Computed values

According to r2SCAN+U, MnNaO6WY [P2_1] has a calculated minimum vertical gap between the valence and conduction bands of 2.62 eV.
At the G0W0 from r2SCAN (with r2SCAN's spin-orbit coupling added) level, BaLa2Se4 [I-42d] shows a minimum vertical band gap from one-shot GW with spin-orbit coupling of 3.01 eV and a calculated G0W0+SOC direct–fundamental gap difference of 0.00 eV.